DFT results

Compound & Symmetry & Method & Mean interatomic distance between boron and its 3 nearest neighbouring atoms [angstrom] & Mean interatomic distance between aluminum and its 3 nearest neighbouring atoms [angstrom] \\
\hline
AlBBi2Ca2O8 & Cm & DFT-r2SCAN & 1.386 & 1.718 \\